First-principles data

At the PBEsol on HSE06 geometries level, N on O's site in rutile GeO2 (P42/mnm) (charge +2, spin 1/2, about C1 symmetry) (remark: this charge is never the stable one) shows a total spin population on the Ge atoms of 0.01 electrons, a total spin population on the N atoms of 0.67 electrons and a total spin population on the O atoms of 0.32 electrons.